Simulation summary

YSc2S3 (P-3m1), neutral Y vacancy, 24-atom cell, from the pure elements by DFT (LDA) (remark: doubtful: it includes the strain energy of another functional's geometry) => defect formation energy 1.9 eV
In8P7Sb (R3m, No. 160), neutral Sb antisite on the In site (Sb_In) (site 7 of 8), 48-atom supercell, referenced to the pure elements by AM05 (remark: doubtful: it includes the strain energy of another functional's geometry) => defect formation energy 1.3 eV
Fe4ScTa (F-43m, No. 216), neutral Fe antisite on the Sc site (Fe_Sc), 24-atom supercell, referenced to the pure elements by DFT-HSE06 (remark: doubtful: it includes the strain energy of another functional's geometry) => defect formation energy 0.1 eV
CaIrPtSi2 (P4/nmm, No. 129), neutral Si interstitial (Si_i), 30-atom supercell, referenced to the pure elements by PET-MAD-S 1.6 (machine-learned potential) => defect formation energy 2.6 eV
Ni3Sb2Sn2 (P1, No. 1), neutral Sb antisite on the Sn site (Sb_Sn) (6-fold site), 35-atom supercell, referenced to the pure elements by DFT-PBEsol => defect formation energy 0.2 eV
CrRh2Se4 (P-1, No. 2), neutral Rh vacancy (V_Rh), 28-atom supercell, referenced to the pure elements by r2SCAN+rVV10 (remark: doubtful: it includes the strain energy of another functional's geometry) => defect formation energy 0.6 eV
Al2Au2Sr (P4/nmm, No. 129), neutral Sr vacancy (V_Sr), 40-atom supercell, referenced to the pure elements by DFT-HSE06 (remark: doubtful: it includes the strain energy of another functional's geometry) => defect formation energy 3.4 eV
PbSe2Sr (R-3m, No. 166), neutral O interstitial (O_i), 28-atom supercell, referenced to the pure elements by AM05 (remark: doubtful: it includes the strain energy of another functional's geometry) => defect formation energy -0.9 eV
S3SeW2 (Pc, No. 7), neutral S antisite on the W site (S_W) (next to 4 S and 2 Se), 48-atom supercell, referenced to the pure elements by MACE-MPA-0+D3(BJ) (machine-learned potential) => defect formation energy 4.3 eV
Cd3MgSe2Te2 (P3m1, No. 156), neutral Te interstitial (Te_i), 48-atom supercell, referenced to the pure elements by MACE-MPA-0 (machine-learned potential) => defect formation energy 1.1 eV
Ge5Si6Sn5 (P1, No. 1), neutral Sn antisite on the Ge site (Sn_Ge) (site 1 of 5), 32-atom supercell, referenced to the pure elements by DFT-r2SCAN => defect formation energy 0.1 eV
AuCsSeTe2 (C2/c, No. 15), neutral Cs vacancy (V_Cs), 40-atom supercell, referenced to the pure elements by DFT-PBEsol => defect formation energy 2.9 eV
Sb2Te5, neutral Sb antisite on the Te site (Sb_Te) (4-fold site) in a sheet, supercell of 35 atoms, under antimony-rich conditions by SOGGA (remark: doubtful: it includes the strain energy of another functional's geometry) => defect formation energy 0.6 eV
Ge2HfNi3 (P63/mmc, No. 194), neutral Ge antisite on the Ni site (Ge_Ni) (11-fold site), 36-atom supercell, referenced to the pure elements by DFT-HSE06 (remark: doubtful: it includes the strain energy of another functional's geometry) => defect formation energy 1.4 eV
BBr2O3RbZn2 (R32, No. 155), neutral Zn antisite on the Br site (Zn_Br), 36-atom supercell, referenced to the pure elements by r2SCAN+D3(BJ)-ATM (remark: doubtful: it includes the strain energy of another functional's geometry) => defect formation energy 4.9 eV
O8ScTa2Y (P2, No. 3), neutral Ta vacancy (V_Ta) (site 2 of 2), 24-atom supercell, referenced to the pure elements by DFT-r2SCAN => defect formation energy 18.0 eV
InGa6P7 (P1), neutral P vacancy (site 3 of 4), 28-atom cell, from the pure elements by DFT-HSE06 (remark: doubtful: it includes the strain energy of another functional's geometry) => defect formation energy 4.1 eV
C5GeSi4Sn2 (P2, No. 3), neutral Si interstitial (Si_i), 24-atom supercell, referenced to the pure elements by DFT-r2SCAN => defect formation energy 4.9 eV
FeNbO6Sr2 (P21/c, No. 14), neutral Nb vacancy (V_Nb), 40-atom supercell, referenced to the pure elements by DFT-r2SCAN (remark: not the ground state; doubtful) => defect formation energy 11.5 eV
Mg2Pd3Pt (Cmmm, No. 65), neutral B interstitial (B_i), 36-atom supercell, referenced to the pure elements by MACE-MPA-0 (machine-learned potential) => defect formation energy 0.6 eV
La2Ni4PdSb3 (P-4m2, No. 115), neutral Ni antisite on the Sb site (Ni_Sb) (4-fold site), 30-atom supercell, referenced to the pure elements by DFT-r2SCAN => defect formation energy 2.8 eV
FePd4Ti (Cmmm, No. 65), neutral Ti vacancy (V_Ti), 36-atom supercell, referenced to the pure elements by DFT-PBEsol => defect formation energy 3.5 eV
Zr3MoRh2 (P4/mmm), neutral Mo-on-Zr antisite (8-fold site), 24-atom cell, from the pure elements by DFT-r2SCAN => defect formation energy 2.9 eV
MoSTe3W (P3m1, No. 156), neutral W vacancy (V_W) (next to 3 S and 3 Te), 48-atom supercell, referenced to the pure elements by r2SCAN+rVV10 => defect formation energy 3.1 eV